## epsilon-TaN(101̄0) (space group P6̄2m, no. 189), 7.5 Å film
r2SCAN results
density of electronic states g(E) within roughly 0.2 eV on either side of the Fermi level: 0.352 states/eV per atom

## Nb3N2 (space group R-3c), (0001) surface, 10.3 Å film
r2SCAN results
density of electronic states g(E) within roughly 0.2 eV on either side of the Fermi level: 0.605 states/eV per atom

## monoclinic Sr₂Pd₂Ga(100) (space group C2/c, no. 15), 9.8 Å film
r2SCAN+SOC results
density of electronic states g(E) within roughly 0.2 eV on either side of the Fermi level: 0.497 states/eV per atom

## tetragonal Mn₃B₂(101) (space group P4/mbm, no. 127), 5.1 Å film
HISS results
density of electronic states g(E) within roughly 0.2 eV on either side of the Fermi level: 0.237 states/eV per atom
spin polarization near E_F: 4.52 %
largest atomic spin magnetic moment: 3.877 μ_B

## monoclinic ZrSnSe₄ (space group P2/m, no. 10), freestanding sheet, 1 layer
r2SCAN+rVV10 results
density of electronic states g(E) within roughly 0.2 eV on either side of the Fermi level: 0.146 states/eV per atom

## La2PtAl (space group R3m), (11-20) surface, 6.8 Å film
PBEsol results
density of electronic states g(E) within roughly 0.2 eV on either side of the Fermi level: 1.076 states/eV per atom

## NbAu2 (space group P6/mmm), (11-20) surface, 11.6 Å film
HLE17 results
remark: doubtful: the run may have ended in a false, metastable or unconverged electronic or spin state
density of electronic states g(E) within roughly 0.2 eV on either side of the Fermi level: 0.858 states/eV per atom

## Hf2Pt3Pd, (110) film, about 7 Å thick, with Rh for the outermost Pd
PBEsol results
density of electronic states g(E) within roughly 0.2 eV on either side of the Fermi level: 0.778 states/eV per atom

## α-CTa₂(112̄0) (space group P3̄m1, no. 164), 6.2 Å film
r2SCAN results
density of electronic states g(E) within roughly 0.2 eV on either side of the Fermi level: 0.875 states/eV per atom

## YAu₂In, thin film exposing the (110) face, about 7 Å thick, with Ag for the outermost Au
PBEsol results
density of electronic states g(E) within roughly 0.2 eV on either side of the Fermi level: 0.606 states/eV per atom

## cubic TaRu₂In(110) (space group Fm3̄m, no. 225), 4.5 Å film
PBEsol results
remark: doubtful
density of electronic states g(E) within roughly 0.2 eV on either side of the Fermi level: 0.999 states/eV per atom

## Sc2NiAs (space group Amm2)
r2SCAN+rVV10 results
density of electronic states g(E) within roughly 0.2 eV on either side of the Fermi level: 0.514 states/eV per atom
mean magnitude of the group velocity on the Fermi surface: 3.106 10⁵ m/s